Computed values

We ran DFT-PBEsol on a (110) film of CaScAu4 (about 10 Å thick, with Ag for the outermost Au) and found that its density of states within about 0.2 eV of the Fermi level is 0.620 states/eV per atom.

When Nb2Co (space group I4/mcm) is calculated with DFT-r2SCAN, the density of states within about 0.2 eV of the Fermi level is 0.865 states/eV per atom.

When Ga3Al2N2As3 (space group R3m) is calculated with DFT-r2SCAN, the density of states within about 0.2 eV of the Fermi level is 0.068 states/eV per atom.

We ran DFT-r2SCAN on the (100) face of TaRuCo<sub>2</sub> (space group I4/mmm) (7.4-Å-thick slab) and found that its density of states within about 0.2 eV of the Fermi level is 1.118 states/eV per atom.